First-principles data

Crystal; Theory; Result
Fm-3m RbI(100) on P4/mmm Ca3BN3(110); r2SCAN+rVV10 with HSE06 band edges; "valence band step from Ca3BN3 to RbI -3.28 eV; conduction band step from Ca3BN3 to RbI 0.0321 eV"
orthorhombic SrZrO3(010) on a cubic GaAs(100) substrate, lattice match 2; r2SCAN+rVV10 with HSE06 band edges; "valence band step from GaAs to SrZrO3 -2.81 eV; conduction band step from GaAs to SrZrO3 1.18 eV"
hexagonal CuScO2(10-10) on a hexagonal InN(11-20) substrate; r2SCAN+rVV10 with HSE06 band edges; "valence band step from InN to CuScO2 -0.0461 eV; conduction band step from InN to CuScO2 2.92 eV"
cubic NaCl(110) on a rhombohedral SrCN2(01-12) substrate; r2SCAN+rVV10 with HSE06 band edges; "valence band step from SrCN2 to NaCl -2.40 eV; conduction band step from SrCN2 to NaCl -0.125 eV"